DFT results

HSE06 predicts that Bi3Mg2Ta3O14 (P1, No. 1) has a calculated smallest direct gap of 4.15 eV.